Computed values

At the HSE level, GeSi7 (space group P-4m2) shows a computed E_gap of 1.11 eV.

According to HSE, RbKCsTiOF5 (space group Imm2) has a computed E_gap of 6.30 eV.

According to optB88-vdW, CsKGa2S4 (space group I422) (remark: doubtful: it includes the strain energy of another functional's geometry) has a formation energy from the elements of -1.14 eV per atom.

At the rev-vdW-DF2 level, Hf2InAl (space group I-4m2) shows a density of electronic states g(E) within roughly 0.2 eV on either side of the Fermi level of 0.413 states/eV per atom and an avg. Fermi velocity vF of 3.606 10⁵ m/s.

In the lab, unstrained Li3N (P6/mmm) shows a band gap of 2.2 eV (300 K). According to r2SCAN0, Li3N (space group Pm-3m) (ε_[001] = +1.5%, uniaxial) has a computed E_gap of 2.57 eV.

According to TM, La2AlTe (space group P4/mmm) has a density of electronic states g(E) within roughly 0.2 eV on either side of the Fermi level of 0.784 states/eV per atom and an avg. Fermi velocity vF of 3.205 10⁵ m/s.

At the GGA-PBEsol level, InAlN2 (space group P3m1) (ε_[1-100] = +0.8%, uniaxial) shows a softest optical mode frequency at q = 0 (negative if unstable) of 142.6 cm⁻¹, a Tr(κL)/3 at room temperature of 85.94 W/(m·K), a basal-plane (⊥ c) lattice thermal conductivity at room temperature of 94.22 W/(m·K), a lattice thermal conductivity in the c direction at room temperature of 69.38 W/(m·K) and an isotopically pure lattice thermal conductivity κ_pure at room temperature, averaged over x, y and z of 86.83 W/(m·K).

According to r2SCAN+D3(BJ)-ATM, InGaP2 (space group R3m) has a cell volume per atom of 22.7 Å³/atom.

According to PET-OMAD-S (machine-learned potential), BaMgCd (space group P-6m2) has a softest optical mode frequency at q = 0 (negative if unstable) of 72.99 cm⁻¹.

According to r²SCAN, AlGa2NAs2 (space group Imm2) (ε_[100] = +1.5%, uniaxial) (remark: without LO-TO splitting) has an ω_max(Γ) of 465 cm⁻¹.

According to r²SCAN, Pt3PdSi2 (space group C222) has a cell volume per atom of 15.4 Å³/atom.

At the GGA-PBEsol level, KAgF6 (space group R-3m) (under 4.5 GPa) shows a computed lowest direct bandgap of 1.327 eV.